Computed values

## CuIrS4 [P21/c, No. 14]
r²SCAN+rVV10 results
net magnetic moment μ: 0.0 μ_B/atom

## kalicinite (KHCO3)
PBE0 results
net magnetic moment μ: 0.0 μ_B/atom

## BaSrS4 [C2, No. 5]
DFT-r2SCAN results
net magnetic moment μ: 0.0 μ_B/atom

## LiAgAl2S4 [Pc, No. 7]
DFT-r2SCAN results
net magnetic moment μ: 0.0 μ_B/atom

## Au4P2S6 [P-1, No. 2]
rev-vdW-DF2 results
net magnetic moment μ: 0.0 μ_B/atom

## orthorhombic perovskite SrTcO3 [Pnma, No. 62]
DFT-PBE results
net magnetic moment μ: 0.0 μ_B/atom

## CsFeO2 [P41212, No. 92]
DFT-r2SCAN results
net magnetic moment μ: 0.0 μ_B/atom

## Mn2AlGeTe6 [R3, No. 146]
DFT-r2SCAN results
net magnetic moment μ: 0.7 μ_B/atom

## Pa4Sb3 [I-43d, No. 220]
DFT-r2SCAN results
remark: the magnetic order is undecided
net magnetic moment μ: 0.0 μ_B/atom

## Dy2CoRuO6 [P21/c, No. 14]
DFT-r2SCAN results
remark: 4f moments left out
net magnetic moment μ: 0.0 μ_B/atom

## MnF3 [C2/m, No. 12]
r²SCAN+U results
net magnetic moment μ: 1.0 μ_B/atom

## beta-AuSe [C2/m]
r²SCAN+rVV10 results
net magnetic moment μ: 0.0 μ_B/atom

## Mg2WTe2Cl4 [R3m, No. 160]
r²SCAN+rVV10 results
net magnetic moment μ: 0.0 μ_B/atom

## CoTaTe2 [P21/c, No. 14]
DFT-PBE results
net magnetic moment μ: 0.0 μ_B/atom

## VReCl6 [Fm-3m, No. 225]
r²SCAN+rVV10 results
net magnetic moment μ: 0.0 μ_B/atom

## CaCu2S2 [Pnnm]
DFT-r2SCAN results
net magnetic moment μ: 0.0 μ_B/atom

## CsBaAu3 [Pm-3m, No. 221]
r²SCAN+rVV10 results
net magnetic moment μ: 0.0 μ_B/atom

## RbV2S2F [P4/mmm]
DFT-r2SCAN results
net magnetic moment μ: 0.0 μ_B/atom

## LiO3 [Cmcm, No. 63]
DFT-r2SCAN results
net magnetic moment μ: 0.0 μ_B/atom

## Na2CdO2 [Pna21, No. 33]
DFT-HSE06 results
net magnetic moment μ: 0.0 μ_B/atom

## α-CdSO4
DFT-HSE06 results
net magnetic moment μ: 0.0 μ_B/atom

## Mn2CoCuSb2 [P4/nmm]
DFT-r2SCAN results
remark: the magnetic order is undecided
net magnetic moment μ: 0.1 μ_B/atom

## Ca(OH)Br [P63mc]
r²SCAN+D3 results
net magnetic moment μ: 0.0 μ_B/atom

## V2Ni3Si [R-3m]
DFT-r2SCAN results
net magnetic moment μ: 0.0 μ_B/atom

## CeNiBC [P4/nmm]
DFT-r2SCAN results
remark: the magnetic order is undecided
net magnetic moment μ: 0.1 μ_B/atom

## TaBeB2 [Cmcm, No. 63]
DFT-r2SCAN results
net magnetic moment μ: 0.0 μ_B/atom

## NiCr3O6 [R3, No. 146]
r²SCAN+rVV10 results
net magnetic moment μ: 0.0 μ_B/atom

## Mn2AuGe [P4/mmm, No. 123]
DFT-r2SCAN results
net magnetic moment μ: 0.0 μ_B/atom

## Rb2SeO3 [P-3m1]
r²SCAN+rVV10 results
net magnetic moment μ: 0.0 μ_B/atom

## Li2FeF4 [P-1, No. 2]
DFT-r2SCAN results
remark: the magnetic order is undecided
net magnetic moment μ: 0.3 μ_B/atom

## MnRh3As [P4/nmm, No. 129]
DFT-PBE results
net magnetic moment μ: 0.0 μ_B/atom

## Li2CoH4 [I4/mmm]
DFT-r2SCAN results
net magnetic moment μ: 0.0 μ_B/atom